Computed values

At the HSE06 level, the (10-10) surface of NaN3 (R-3m) (5.3 Å film) shows an electron affinity (EA) of 2.0 eV.
According to HISS, the (010) surface of V7Ru5 (Cmmm) (6.3 Å film) has a near-Fermi-level density of states (DOS, window half-width ≈ 0.2 eV) of 0.646 states/eV per atom.
At the PBEsol level, orthorhombic Zr₂ZnAl intermetallic (Amm2, orthorhombic) shows a volume of 19 Å3/atom.
At the r2SCAN level, the (110) surface of MnFe3Co (Imm2) (7.9 Å film) shows a net magnetic moment μ of 2.6 μ_B/atom.